First-principles data

Ca$_3$FeNb$_2$O$_9$ (P-3m1) by r²SCAN → magnetic moment 0.27 μB per atom
CrAg$_3$S$_4$ (P-43m), fixed CrAg$_3$Se$_4$ cell by r²SCAN → magnetic moment 0.15 μB per atom
Nb$_2$Co (I4/mmm) by HSE → magnetic moment 0.53 μB per atom
CoSnCl$_6$ (R-3) by r²SCAN → magnetic moment 0.38 μB per atom
CuNiO$_2$ (C2/m), +0.5% isotropic strain within the (001) plane by GGA-PBEsol → magnetic moment 0.25 μB per atom
CaCuF6 (R-3) by LDA → magnetic moment 0.12 μB per atom
FePdCu2 (P4mm) by MGGAC → magnetic moment 0.84 μB per atom
Y$_2$Fe$_2$Ga (Immm), fixed Y$_2$Ru$_2$Ga cell by LDA → magnetic moment 0.39 μB per atom
FeZn$_2$ (Cmcm) by GGA-PBEsol → magnetic moment 0.74 μB per atom
Cd$_2$CuZnO$_4$ (P-42m) by HSEsol → magnetic moment 0.12 μB per atom
Nb3CrC4 (Pm-3m), +2% biaxial strain in the (001) plane, other dimensions held by GGA-PBEsol → magnetic moment 0.26 μB per atom
nickel stannate (NiSnO$_3$) (R-3), -2.25% [11-20] uniaxial strain, lateral dimensions fixed by HSE → magnetic moment 0.40 μB per atom